{"formula": "InGaZnO4 (amorphous, quench rate = 270 K/ps)", "case": "O atom (bonded to 3 In and 1 Zn at 1.94 to 2.33 Å), non-defective cell, melt-quench realization 5", "xc": "LAK on r2SCAN geometries", "remark": "such values missed their lab check; a learned potential made the glass", "quadrupole coupling C_Q of ¹⁷O [MHz]": 1.88}